First-principles data

Formula & Space group & Functional & Formation energy [eV per atom] \\
\hline
Ca$_{4}$CoSn$_{8}$ & Pmm2 & r²SCAN & -0.4 \\
CaRh$_{2}$In & P4/mmm & r²SCAN & -0.5 \\
V$_{3}$Rh$_{2}$Pt & Imma & r²SCAN & -0.5 \\
Cu$_{6}$IO$_{8}$Br & Fm-3m & r²SCAN & -0.6 \\